Formula  Space group  Case  Method  Remark  Electron effective mass m* [mₑ]
Sc2ZnGeO6  P-6m2  -  DFT-PBEsol  -  0.41
MgZnPI  P3m1  at 4 GPa  DFT-PBE  -  0.20
Ge2ZrTiO6  P4/mmm, #123  -  DFT-PBEsol  -  0.26
SnGeSi8C10  Pm, #6  shear strain of +3.6% between the [001] and [010] directions  DFT-PBEsol  -  0.32
MgCd4Se2Te3  I-4m2  +0.75% uniaxial strain along [110]  DFT-PBEsol  -  0.07
Mo3WS8  Cm, #8  -  PBE+D3(BJ)  doubtful  0.61
BaSrHf2O6  P4/mmm  -1% biaxial strain in the (001) plane  revTPSS  -  0.47
ZrBr4  P2/c, #13  -1.5% (001) biaxial strain  GLLB-SC  doubtful  2.57